First-principles data

crystal & space group & case & functional & result & experiment \\
\hline
Kurrol's salt (NaPO3) & #14 & - & r2SCAN+rVV10 & crystallographic density Dx 2.68 g cm⁻³; energy relative to competing phases 12 meV per atom; cohesive energy of the solid 5.07 eV/atom & density 2.5 g/cm³ (Kurrol's salt, monoclinic, single crystal, pycnometry or flotation) \\
V54S & P4/mmm & no spin & r²SCAN & crystallographic density Dx 6.30 g cm⁻³; cohesive energy of the solid 4.66 eV/atom; DOS at the Fermi level 1.425 per eV per atom & - \\
Gd2 Se5 U1 & #62 & - & r²SCAN & crystallographic density Dx 7.84 g cm⁻³; energy relative to competing phases 8 meV per atom; cohesive energy of the solid 5.18 eV/atom & - \\
ilmenite-type MnSnO3 & - & - & r2SCAN+U & crystallographic density Dx 6.08 g cm⁻³; energy relative to competing phases 1 meV per atom & - \\
Cd1 Cu1 Ga1 S3 & #20 & - & r²SCAN & crystallographic density Dx 4.58 g cm⁻³; energy relative to competing phases 23 meV per atom; cohesive energy of the solid 3.49 eV/atom & - \\
Mo1 Ta5 & #123 & - & LDA & crystallographic density Dx 16.50 g cm⁻³; energy relative to competing phases 7 meV per atom; DOS at the Fermi level 1.06 per eV per atom & - \\
Mn2 Si2 Tb1 & #139 & - & r²SCAN & crystallographic density Dx 6.49 g cm⁻³; energy relative to competing phases -55 meV per atom; DOS at the Fermi level 0.62 per eV per atom & - \\
Hf5 Mn1 Sb2 & #140 & - & r²SCAN & crystallographic density Dx 11.95 g cm⁻³; energy relative to competing phases 5 meV per atom; cohesive energy of the solid 5.47 eV/atom; DOS at the Fermi level 0.75 per eV per atom & - \\
Ba2MgGe2O7 & P-421m & - & r2SCAN+rVV10 & crystallographic density Dx 4.78 g cm⁻³; energy relative to competing phases -9 meV per atom; cohesive energy of the solid 5.51 eV/atom & - \\
Ge2 Ru1 Sc1 & #55 & - & r²SCAN & crystallographic density Dx 7.41 g cm⁻³; energy relative to competing phases -42 meV per atom; cohesive energy of the solid 5.21 eV/atom; DOS at the Fermi level 0.43 per eV per atom & - \\
O9 Sc2 Ti4 & #165 & - & r²SCAN & crystallographic density Dx 4.34 g cm⁻³; energy relative to competing phases 54 meV per atom; cohesive energy of the solid 6.83 eV/atom; DOS at the Fermi level 0.26 per eV per atom & - \\
Ca7 Mg4 O12 Pd1 & #156 & - & PBE0 & crystallographic density Dx 3.89 g cm⁻³; energy relative to competing phases 114 meV per atom & - \\
Ag2 Ge1 Mg1 O4 & #82 & - & r2SCAN+rVV10 & crystallographic density Dx 5.77 g cm⁻³; energy relative to competing phases 57 meV per atom; cohesive energy of the solid 4.46 eV/atom & - \\
Nb1 W3 & #225 & - & r²SCAN & crystallographic density Dx 16.40 g cm⁻³; energy relative to competing phases -7 meV per atom; cohesive energy of the solid 7.65 eV/atom; DOS at the Fermi level 0.42 per eV per atom & - \\
Cu1 Pb7 Sn24 Te32 & #8 & - & HSEsol & crystallographic density Dx 6.90 g cm⁻³; energy relative to competing phases 14 meV per atom & - \\
thortveitite-type Cu2As2O7 & - & - & r²SCAN & crystallographic density Dx 4.76 g cm⁻³; energy relative to competing phases 13 meV per atom; cohesive energy of the solid 4.14 eV/atom & Cu2As2O7 (monoclinic): density 4.67 g/cm³ \\
Fe3 Mo2 Si1 & #194 & - & r²SCAN & crystallographic density Dx 8.44 g cm⁻³; energy relative to competing phases 23 meV per atom; cohesive energy of the solid 5.17 eV/atom; DOS at the Fermi level 0.50 per eV per atom & - \\
CsBiF6 & R-3 & - & r²SCAN & crystallographic density Dx 5.04 g cm⁻³; energy relative to competing phases -128 meV per atom; cohesive energy of the solid 3.44 eV/atom & - \\
Au1 In1 Te2 & #121 & - & r2SCAN+rVV10 & crystallographic density Dx 7.06 g cm⁻³; energy relative to competing phases 8 meV per atom; cohesive energy of the solid 3.14 eV/atom & - \\
Cu2 K1 Se2 & #139 & - & r²SCAN & crystallographic density Dx 5.02 g cm⁻³; energy relative to competing phases -23 meV per atom; cohesive energy of the solid 3.39 eV/atom; DOS at the Fermi level 0.52 per eV per atom & - \\
Bi2MoO6 & Aea2 & - & HSE06 & crystallographic density Dx 7.85 g cm⁻³; energy relative to competing phases -4 meV per atom & Bi2MoO6 (γ, koechlinite, Pca21): density 8.26 g/cm³ (pycnometry) \\
stannite Cu2MgSnSe4 & - & - & r²SCAN & crystallographic density Dx 5.07 g cm⁻³; energy relative to competing phases 20 meV per atom; cohesive energy of the solid 3.47 eV/atom & density 5.197 g/cm³ (tetragonal, X-ray density) \\
B1 Co1 Mo1 & #62 & - & r²SCAN & crystallographic density Dx 9.11 g cm⁻³; energy relative to competing phases 5 meV per atom; cohesive energy of the solid 5.90 eV/atom; DOS at the Fermi level 0.26 per eV per atom & - \\
CsFeAs & P4/nmm & - & r2SCAN+rVV10 & crystallographic density Dx 5.49 g cm⁻³; cohesive energy of the solid 3.28 eV/atom & - \\
As1 Ba2 Mg1 P1 & #36 & - & r²SCAN & crystallographic density Dx 4.26 g cm⁻³; energy relative to competing phases 10 meV per atom; cohesive energy of the solid 3.64 eV/atom & - \\
Ba1 Mg1 Te2 & #62 & - & r²SCAN & crystallographic density Dx 4.88 g cm⁻³; energy relative to competing phases 48 meV per atom; cohesive energy of the solid 3.62 eV/atom & - \\
wurtzite-stannite Li2CdGeS4 & - & - & r2SCAN+rVV10 & crystallographic density Dx 3.24 g cm⁻³; energy relative to competing phases -11 meV per atom; cohesive energy of the solid 3.61 eV/atom & - \\
O4 Si1 Ti1 & #216 & - & r²SCAN & crystallographic density Dx 1.89 g cm⁻³; energy relative to competing phases 85 meV per atom; cohesive energy of the solid 6.54 eV/atom & - \\
Gd1 Hg2 Sn1 & #123 & - & r²SCAN & crystallographic density Dx 11.51 g cm⁻³; energy relative to competing phases -7 meV per atom; cohesive energy of the solid 2.50 eV/atom; DOS at the Fermi level 0.40 per eV per atom & - \\
Hf1 N4 Ti4 & #87 & - & r²SCAN & crystallographic density Dx 7.18 g cm⁻³; energy relative to competing phases 47 meV per atom; cohesive energy of the solid 6.68 eV/atom; DOS at the Fermi level 0.48 per eV per atom & - \\
Bi1 O3 Sc1 & #15 & - & r²SCAN & crystallographic density Dx 7.28 g cm⁻³; energy relative to competing phases 25 meV per atom; cohesive energy of the solid 5.51 eV/atom & - \\
laitakarite (Bi4Se3) & R-3m & - & r2SCAN+rVV10 & crystallographic density Dx 8.28 g cm⁻³; energy relative to competing phases 5 meV per atom; cohesive energy of the solid 2.90 eV/atom; DOS at the Fermi level 0.05 per eV per atom & - \\